Simulation summary

At the r²SCAN+rVV10 level, BaBi2Cd [I4/mmm, #139] shows a density of 8.29 g/cm³, an energy above competing phases of -16 meV/atom, a cohesive energy of 2.83 eV/atom and a states at Fermi level of 0.16 per eV per atom. In experiments on BaBi2Cd (I4/mmm), the density is 8.27 g/cm³ (SrZnBi2 type, single crystal, X-ray density, X-ray diffraction).